Simulation summary

1. strontium cobalt iron oxide (Sr3CoFe2O6) (space group P4/mmm, No. 123): DFT-PBE cell volume per atom 13.5 Å³/atom
2. ordered HfS0.5Se1.5 (space group P3m1, No. 156), -1% equibiaxial strain in (0001): r2SCAN+rVV10 lowest ω_opt(Γ) (< 0 if imaginary) 21.36 cm^-1
3. MgCo2O3 (space group Immm): PBE+U formation enthalpy -1.66 eV per atom
4. magnesium sulfide (MgS2) (space group R-3m, No. 166), sheared by +4.5% between the [0001] and [1-100] axes: PBE+D3 calculated energy band gap 0.98 eV